DFT results

DFT-HSE06 run on cubic yttrium sesquioxide, Mg interstitial (Mg_i) (remark: a lower state may be missing; this method missed its lab check on levels) finished: ZPL position for hole capture by a center of charge +1 = 4.75 eV, relaxation energy E_rel (hole capture, initial charge +1) = 1.25 eV, average phonon energy ⟨ħω⟩ for hole trapping at a defect of charge +1 = 50 meV, lower-bound estimate of the Huang–Rhys parameter S for hole trapping in charge state +1 = 24.8, classical activation barrier to radiationless hole capture at a centre of charge +1 = 2.45 eV, luminescence peak if a centre of charge +1 captures a hole radiatively = 3.50 eV
DFT-r2SCAN run on a-InGaZnO (In:Ga:Zn = 5:1:3), O atom (bonded to 3 In at 2.07 to 2.10 Å), defect-free, quenched sample 2 (remark: such values missed their lab check; a learned potential made the glass) finished: C_Q(¹⁷O) = 3.62 MHz, electric field gradient asymmetry parameter = 0.62
r²SCAN on HSE06 geometries run on 4H-carborundum, Ni atom occupying a Si lattice site (Ni_Si), 4H polytype, charge -2, spin 1, on the hexagonal site of Si, about C3v symmetry, nucleus: Si with 4 C at 1.82 to 1.91 Å, 3.1 Å from the atom with the most spin, mean of 3 alike (remark: the isotropic part lacks core polarization) finished: isotropic HFCC of ²⁹Si = 4.44 MHz, anisotropic ²⁹Si hyperfine constant b (A∥ = a + 2b) = -0.66 MHz
optB88-vdW//rev-vdW-DF2 run on loss of a C atom from CH2C(C)C(C)CHCHCC* to the Ru(0001) surface, leaving CH2C(C)C(C)CHCHC* + C* (remark: not checked against measurements) finished: reaction energy for separately adsorbed reactants and products = -0.61 eV
DFT-PBEsol run on nitrogen at the coincidence-lattice interface between the (0001) face of Ru and the (001) face of TiN, one solute atom per 1.01 nm², matched at 16:11 surface cells, rotated by 4.3°, TiN strained by 3.1% and -0.2% (remark: not checked against measurements; an idealized interface, with no sites tried inside the TiN) finished: impurity segregation energy at the preferred site with respect to an interstitial position in bulk Ru (negative = exothermic) = -1.00 eV
ωB97X-D3(BJ) run on gaseous VO(OiPr), name: isopropoxooxovanadium finished: net Hirshfeld charge on the V atom = 0.66 e, Hirshfeld charge q of the O atom bonded only to the central V = -0.44 e, Hirshfeld (stockholder) charge of the isopropoxy moiety = -0.23 e, unpaired spin population on vanadium from Hirshfeld analysis = 2.12, net Hirshfeld spin population at the lone O ligand of the central V = -0.13, Hirshfeld spin population of the OiPr group = 0.01
HSE06 on r²SCAN geometries run on In-Ga-O in the amorphous phase (In:Ga at. ratio 2:1), O atom (bonded to 2 In and 1 Ga at 1.85 to 2.25 Å), defect-free, quenched sample 1 (remark: such values missed their lab check; a learned potential made the glass) finished: C_Q(¹⁷O) = -2.53 MHz
HSE06 on r²SCAN+rVV10 geometries run on a free-standing (011) film of 8 cation layers cut from polar orthorhombic (Pca21) Hf0.5Zr0.5O2, polar axis c, Hf and Zr in alternate planes, with 1 × (NH2⁻ added on the positive face and H⁺ added on the negative face) per 37 Å² cell (remark: not checked against measurements; sensitive to the arrangement of H) finished: vacuum-level shift on going from the negatively to the positively polarised face = 1.09 eV
PBE0-D3(BJ)//ωB97X-D3(BJ) run on gas-phase dissociative electron attachment e⁻ + Si(O)HMe → SiHMe + O⁻ (remark: not checked against measurements) finished: 0 K thermochemical limit for the reaction = 4.99 eV
DFT-PBEsol run on Hf0.5Zr0.5O2 in the polar orthorhombic Pca2_1 phase, (111) film at +1% biaxial strain, one quasi-random Hf16Zr16O64 cell, single domain, axis 1 the long one and 3 along the polarization as counted from fluorite (remark: not checked against measurements) finished: stiffness matrix element C11 = 351 GPa, stiffness matrix element C22 = 380 GPa, stiffness matrix element C33 = 373 GPa, stiffness matrix element C23 = 123 GPa, stiffness matrix element C13 = 103 GPa, stiffness matrix element C12 = 133 GPa
HSE06 on r²SCAN+rVV10 geometries run on polar orthorhombic (Pca21) HfO2, (011) film at 0% biaxial strain (remark: not checked against measurements) finished: calculated energy gap = 6.14 eV
DFT-r2SCAN run on amorphous InGaZnO4 (cooled at 270 K/ps), Zn atom (bonded to 4 O; 3.54 Å from the defect) at interstitial H (charge -1; as H on metal; nearest metals Zn at 1.6 Å, In at 1.8 Å, Ga at 2.5 Å, Zn at 3.0 Å and In at 3.2 Å) (remark: not checked against measurements; a learned potential made the glass; usually not the lowest form at this charge; without the cell's charged background, about 0.2 eV higher per unit of positive charge; with the core hole its sign may differ) finished: initial-state Zn 1s core-level binding energy shift relative to the Zn average in the defect-free film = 0.02 eV, initial-state contribution to the Zn 1s binding energy shift, referenced to the same atom with no defect present = 0.02 eV